decomposition of *Mo(C6H6)(CO)3 to *Mo(C6H6)(CO)2 and *CO on NH-modified Mo(110) (NH coverage 9.1 nm⁻²), cell cross-section 1.75 nm^2 by harmonic transition-state theory on rev-vdW-DF2 (remark: this method missed its lab check on clean surfaces' barriers; the layer rearranges into a lower form than its reference; the barrier may be too high, as the path starts above the reactants' lowest state; counts from the reactant's rearranged layer; the top may be too high, as its layer is in a higher form than the reactant's; may be too fast, as any rise to the separated fragments isn't counted) => log10 of the forward rate constant in s⁻¹ (200 °C) -0.4, log10 of the forward rate constant in s⁻¹ (300 °C) 1.9, log10 of the forward rate constant in s⁻¹ (400 °C) 3.5
c-indium oxide, Na atom occupying an In lattice site (Na_{In}), charge -2, S6 symmetry, atom: the defect's Na, with 6 O as neighbours by r2SCAN => single-atom (Einstein) wavenumber (stiffest axis, with all other atoms held) 265 cm-1, single-atom (Einstein) wavenumber (middle axis, with all other atoms held) 264 cm-1, single-atom (Einstein) wavenumber (softest axis, with all other atoms held) 192 cm-1
polar o-phase (Pca21) Hf0.5Zr0.5O2 (011) film with 8 layers of metal ions and vacuum on both sides, P ∥ c, alternating Hf/Zr planes, ε_biaxial = +1.5%, clean by HSE06 on r2SCAN+rVV10 geometries (remark: not checked against measurements; it may have no barrier to the lower form; only metastable) => vacuum level at the polarization's positive face minus that at its negative face -1.79 eV
gas-phase formation of TaH3(CH3O)2 and AlH2(CH3O) from TaH2(CH3O)3 and AlH3 via ligand exchange by CCSD(T)//ωB97X-D3(BJ) (remark: not checked against measurements; the saddle lies below the separated products; its basis overbinds saddles with such heavy atoms, so the barrier is probably too low) => activation enthalpy at 298 K (from separated reactants, singlet path) -117.5 kJ/mol
gas-phase dissociative ionization e⁻ + Co(CO)(NO)(PMe3) → Co(CO)(PMe3) + NO⁺ + 2 e⁻ by r2SCAN-D4//ωB97X-D3(BJ) (remark: not checked against measurements) => thermochemical threshold energy at 0 K 12.17 eV
wurtzite AlN [P63mc], Hf on Al's site next to Hf on Al's site, in its lowest form at each charge by HSE06 (remark: not checked against measurements) => change in formation energy at a hydrostatic volume change of -1.5% (charge -1, Fermi level at the valence band top) 385 meV, change in formation energy at a hydrostatic volume change of +1.5% (charge -1, Fermi level at the valence band top) -395 meV, change in formation energy at -2% biaxial strain in the (001) plane (charge -1, Fermi level at the valence band top) 1137 meV, change in formation energy at +2% biaxial strain in the (001) plane (charge -1, Fermi level at the valence band top) -1227 meV, change in formation energy at -1% strain under uniaxial stress along [100] in the most favourable orientation (charge -1, Fermi level at the valence band top) 181 meV, change in formation energy at +1% strain under uniaxial stress along [100] in the most favourable orientation (charge -1, Fermi level at the valence band top) -239 meV
monoclinic zirconia [P2_1/c], complex of a Cl atom occupying an O lattice site and a Ga atom occupying a Zr lattice site (Cl_{O}–Ga_{Zr}), lowest-energy configuration for each charge state by DD-r2SCAN (remark: not checked against measurements) => relaxation volume (charge 0) 6.4 Å³, slope of the formation energy with tensile biaxial strain in the (001) plane (charge 0) -29 meV/%, slope of the formation energy with tensile strain under uniaxial stress along [100] (charge 0) -29 meV/%
amorphous InGaZnO4 with an amorphous SiO2 overlayer (model #2), Si atom (bonded to 3 O at 1.58 Å and 1 H at 1.61 Å; bonded to the added H; 5.1 Å into the amorphous SiO2 from the interface) at an O vacancy with added H (charge +1; 5.7 Å into the amorphous SiO2 from the interface) in a stack by HSE06 (remark: one small model of the interface) => intrinsic-atomic-orbital (IAO) charge of Si (ground state) 1.78 e
gas-phase dissociative electron attachment e⁻ + Y(NH2)(OiPr)2 → Y(OiPr)2 + NH2⁻ by r2SCAN-D4//ωB97X-D3(BJ) (remark: not checked against measurements) => thermochemical threshold energy at 0 K 3.28 eV
amorphous mixed oxide of indium, gallium and zinc in the atomic proportions 3:1:2, O atom (bonded to 3 In and 1 Ga; 3.00 Å from the defect) at an O vacancy with one H 2.8 Å away (charge -1; as H on metal; the missing O was bonded to 2 In, 1 Ga and 1 Zn; the metals nearest to the vacant site are In at 1.5 Å, In at 2.1 Å, Zn at 2.2 Å, Ga at 2.2 Å and Ga at 3.4 Å) by HSE06 on r2SCAN geometries (remark: such values missed their lab check; a learned potential made the glass; metals trap two of the electrons, and in HSE06 such forms are almost never as stable as charge +1; the sign means little, as η is near 1) => quadrupole coupling C_Q of ¹⁷O -1.21 MHz
regular O atom (as a self-trapping site) near the interface of amorphous HfO2 on amorphous In3GaZn2O8, d = 1.3 Å from interface 1 into a-In3GaZn2O8, first shell 1 Hf / 2 In by HSE06 (remark: one site in one model; a metastable level; the glass itself may hold the carrier; this method missed its lab check) => transition level above valence band of amorphous In3GaZn2O8 (+2/+1) 0.41 eV, transition level below conduction band of amorphous In3GaZn2O8 (+2/+1) 1.86 eV, transition level above valence band of amorphous HfO2 (+2/+1) 0.77 eV, transition level below conduction band of amorphous HfO2 (+2/+1) 4.78 eV
reaction Rh(acac)(cod)(g) → Rh(s) + cod(g) + 4/5 Hacac(g) + 3/10 C2H2(g) + 2/5 CO(g), Hacac: acetylacetone (enol), acac: acetylacetonate, cod: 1,5-cyclooctadiene by ωB97M-V with measured sublimation enthalpies (remark: this method missed its lab check) => reaction enthalpy at 298 K 0.58 eV